We ran SevenNet-0 (machine-learned potential) on OsRuBa$_{6}$N$_{6}$O [R3] and found that its formation enthalpy is -0.81 eV per atom.

When GaMg$_{5}$Pt$_{4}$ [C2/m] is calculated with PET-OMat-S (machine-learned potential), the formation enthalpy is -0.71 eV per atom.

When Ag$_{2}$TeI$_{6}$ [R-3] is calculated with rVV10, the formation enthalpy is -0.51 eV per atom.

We ran HSE06 on ordered Mo$_{0.5}$W$_{0.5}$Rh$_{2}$ [P-1] (remark: doubtful: it includes the strain energy of another functional's geometry) and found that its formation enthalpy is -0.31 eV per atom.